Compound & Space group & Case & Theory & Result \\
\hline
Co2RuSi2 & I4/mmm & +2% biaxial strain in the (001) plane & optB88-vdW & N(E) within ~0.2 eV of EF 1.209 states/eV per atom; spin polarization near the Fermi level -23.25 %; maximum site-projected spin moment 0.431 μB \\
TiMo3CN & No. 44 & - & SCAN & N(E) within ~0.2 eV of EF 0.456 states/eV per atom \\